| formula | symmetry | system | method | result |
|---|---|---|---|---|
| ordered WS1.5Se0.5 | P3m1, #156 | - | PBE+D3(BJ) | computed band gap 0.84 eV |
| BaPbTi2O6 | Pmm2, #25 | (1+1) SL | DFT-PBEsol | mean distance from Pb to its 12 nearest neighbours 2.821 Å |